Computed values

formula; symmetry; functional; result
Li3MnPtO6; No. 5; HSE; calculated band-gap energy 0.61 eV
Ca2Ni4SbAs3; No. 115; r²SCAN; "elastic shear modulus 34.7 GPa; tensile modulus 93.8 GPa; Poisson's ratio 0.35; crystallographic density Dx 6.44 g/cm³; bulk modulus B 104 GPa; universal anisotropic index 0.05"